Computed values

amorphous 68HfO2·17TiO2·15SiO2 was studied in r2SCAN+rVV10 (remark: a learned potential made the glass), where its mass density equals 7.530 g/cm3, its Young's modulus E equals 133.264 GPa, its average cation coordination number equals 5.945, its avg. bond length equals 2.033 Å and its ΔEf equals -3.524 eV/atom.

Mg on Al's site in amorphous HfAl2O5 (mean over sites) was studied in DFT-HSE06 (remark: this method missed its lab check; a learned potential made the glass; only 1 of 6 sites gave a value), where its vertical charge transition level above the VBM, charge -1 to 0 equals -0.10 eV and its -1 → 0 charge transition level below the conduction band bottom, atoms fixed in the relaxed structure of charge state -1 equals 5.83 eV.

Within r2SCAN+rVV10, amorphous 71SnO2·18.7Ga2O3·10.3Al2O3 (remark: a learned potential made the glass; this method failed its lab check; its conductivities tend to be low) is found to have a kAF (T = 100 K) of 0.422 W m⁻¹ K⁻¹, a kAF (T = 150 K) of 0.579 W m⁻¹ K⁻¹, a kAF (T = 200 K) of 0.692 W m⁻¹ K⁻¹, a kAF (T = 250 K) of 0.772 W m⁻¹ K⁻¹, a kAF (T = 400 K) of 0.902 W m⁻¹ K⁻¹ and a kAF (T = 500 K) of 0.942 W m⁻¹ K⁻¹.

amorphous Ge46Se54 was studied in DFT-r2SCAN (remark: a learned potential made the glass), where its static relative permittivity equals 17.777.